First-principles data

## a-InGaZnO4 (cooling rate 270 K/ps), O atom (bonded to 2 Ga and 1 Zn; 3.15 Å from the defect) at an O vacancy holding one H (charge -1; as H on metal; the missing O was bonded to 1 In and 3 Zn; nearest metals In at 1.6 Å, In at 1.8 Å, Zn at 2.0 Å, Zn at 3.6 Å and In at 3.9 Å)
HSE06 on r²SCAN geometries results
remark: such values missed their lab check; a learned potential made the glass; metals trap two of the electrons, and in HSE06 such forms are almost never as stable as charge +1; includes a lasting rearrangement of the glass
quadrupole coupling C_Q of ¹⁷O: 5.79 MHz